First-principles data

| formula | symmetry | theory | result |
|---|---|---|---|
| CaCdW₂O₈ | C2/m | PBE0 | calculated direct gap E_g^dir 6.77 eV; ρ 5.42 g/cm^3; decomposition energy (negative if stable) 35 meV atom⁻¹ |
| LaNb₃O₆ | P6₃22 | r2SCAN meta-GGA | calculated direct gap E_g^dir 1.76 eV |
| BaSrTiGeO₆ | F-43m | HSE06 hybrid DFT | calculated direct gap E_g^dir 4.31 eV; calculated band gap in the presence of spin-orbit coupling 4.30 eV |
| Sr₇CuPd₈F₄₈ | P1 | HSE06 hybrid DFT | calculated direct gap E_g^dir 3.41 eV |
| Zn₂Ti₃Se₂S₆ | P4₃32 | HSE06 hybrid DFT | calculated direct gap E_g^dir 0.62 eV |
| Mg₂FeRu(P₂O₇)₂ | P-1 | HSE06 hybrid DFT | calculated direct gap E_g^dir 2.91 eV |
| BaGe₄O₉ | Pca2₁ | HSE06 hybrid DFT | calculated direct gap E_g^dir 5.17 eV; calculated band gap in the presence of spin-orbit coupling 5.17 eV |
| Ti2Fe2CoAl | P3m1 | r2SCAN meta-GGA | calculated direct gap E_g^dir 0.45 eV |